Computed values

With RPBE on r2SCAN geometries, we obtain for Hf diffusion by exchange with a vacancy in cubic NiAl in #221 (Al-site substitutional–vacancy pair, vacancy also on the Al site) (remark: not checked against measurements) a solute-vacancy binding energy (positive if they attract) of 0.41 eV.